Crystal  Space group  System  Method  Remark  Result
GaInPSb(11-20) surface  #160  6.4 Å thin film  LDA  -  electron affinity χ 4.87 eV
AsSiTa(100) surface  #129  7.0 Å thin film  PBEsol  -  average distance from each atom to its closest neighbor 2.559 Å; vertical distance between the film's topmost and bottommost nuclei 5.238 Å; shortest interatomic distance d<sub>min</sub> 2.452 Å
rock-salt potassium chloride  -  Te on the Cl site (TeCl), substitution level 1/16  PBEsol  -  a-axis length 6.280 Å; mean dopant-site bond length (CN = 6) 3.311 Å; volume change per atom 3.099 %
Re<sub>2</sub>ScTa<sub>3</sub>  #44  -  PBE  -  ΔE<sub>f</sub> -0.19 eV atom⁻¹
Al<sub>3</sub>CuIr(11-20) surface  #156  8.4 Å thin film  PBE  -  DOS near E<sub>F</sub> (about ±0.2 eV) 0.383 states/eV per atom
AcCl3  P63/m  Sr substituting for Ac, 25% Sr  r2SCANh  doubtful  net magnetic moment of the simulation cell (spin only) 0.232 μB; max. atomic spin moment m<sub>s</sub> 0.023 μB
MoPTi  #31  -  PET-OMat-S (machine-learned potential)  -  Voigt–Reuss–Hill shear modulus 93.59 GPa; Young's modulus E in the Hill approximation 242.2 GPa
chalcopyrite CuGaSe2  I-42d  (110) surface, 5.9 Å film  r²SCAN  -  ionization potential 5.48 eV
zinc-blende tin carbide(110) surface  -  hydrogen-terminated film, 5.4 Å thick  HSE06@PBE  -  calculated band-gap energy 3.06 eV
GeNbScSi(010) surface  #26  5.2 Å thin film  PBEsol  -  calculated band-gap energy 0.00 eV
GeHfO<sub>8</sub>SiSn  #119  neutral O monovacancy (VO) (2-fold site), relative to the pure elements, supercell of 24 atoms  MACE-MPA-0 (machine-learned potential)  -  energy of formation 5.24 eV
2H-aluminum nitride  -  neutral Al self-interstitial (Al<sub>i</sub>), 36-atom supercell, Al-rich conditions  PBE+D3  doubtful: it includes the strain energy of another functional's geometry  energy of formation 9.54 eV
MoReSe<sub>4</sub>  #8  -  PBE+D3(BJ)  -  average spacing between adjacent layers 6.378 Å
Al<sub>5</sub>Ni<sub>3</sub>  #123  -  MACE-MPA-0 (machine-learned potential)  -  Voigt–Reuss–Hill shear modulus 44.44 GPa; Young's modulus E in the Hill approximation 119.5 GPa; c<sub>11</sub> 217.1 GPa; c<sub>12</sub> 73.94 GPa; c<sub>13</sub> 113.2 GPa; c<sub>33</sub> 134.5 GPa
WMoGe2Si2  -  (100) film, about 8 Å thick (on the ordered crystal's own axes), with V for the outermost Ge  LDA  -  calculated band-gap energy 0.00 eV
AlIn<sub>2</sub>P<sub>3</sub>  #156  Hg on the In site (HgIn) (site 2 of 2), doped with 25% mercury  PBE  -  a-axis length 4.080 Å; length of lattice vector c 10.12 Å; mean dopant-site bond length (CN = 4) 2.564 Å; volume change per atom -0.607 %
silver subfluoride (Ag<sub>2</sub>F)  #164  (11-20)-oriented surface, 6.1 Å thin film  PBE  -  DOS near E<sub>F</sub> (about ±0.2 eV) 0.139 states/eV per atom
Al<sub>3</sub>In<sub>3</sub>N<sub>4</sub>P<sub>2</sub>  #156  Ge on the Al site (GeAl) (next to 3 N), doped with 16.7% germanium  PBE  -  DOS near E<sub>F</sub> (about ±0.4 eV) 0.124 states/eV per atom
SSe<sub>2</sub>TeZn<sub>4</sub>  #121  -  LDA  -  speed of sound (shear waves, polycrystal) 2.386 km s⁻¹; θ<sub>D</sub> from the mean sound velocity 283.5 K; ΔE<sub>mix</sub> vs. P-4m2 Zn<sub>2</sub>SeTe and P-4m2 Zn<sub>2</sub>SeS 1.995 meV atom⁻¹
Al<sub>2</sub>AsP(11-20) surface  #160  4.0 Å thin film  HSEsol  -  ionization potential 6.35 eV
Ge<sub>2</sub>Pd<sub>12</sub>Si<sub>3</sub>Zr  #174  -  PET-OMAD-S (machine-learned potential)  -  c<sub>44</sub> 73.75 GPa; maximum zone-centre phonon frequency ω<sub>max</sub> of the modelled cell 380.1 cm^-1; Hill-averaged Poisson ratio 0.412; polycrystalline longitudinal sound velocity 4.508 km s⁻¹; speed of sound (shear waves, polycrystal) 1.744 km s⁻¹; θ<sub>D</sub> from the mean sound velocity 241.2 K
CuAl3  P4/mmm  -  PBEsol  -  a-axis length 2.773 Å; length of lattice vector c 7.607 Å; D<sub>calc</sub> 4.101 g cm⁻³; average distance from each atom to its closest neighbor 2.636 Å; shortest interatomic distance d<sub>min</sub> 2.590 Å
B<sub>2</sub>Ga<sub>4</sub>P<sub>5</sub>Sb  #156  Hg on the Ga site (HgGa) (site 2 of 4), substitution level 1/16  PBE  -  DOS near E<sub>F</sub> (about ±0.4 eV) 0.100 states/eV per atom
AlInN<sub>2</sub>(11-20) surface  #160  6.6 Å thin film  PBEsol  -  electron affinity χ 4.32 eV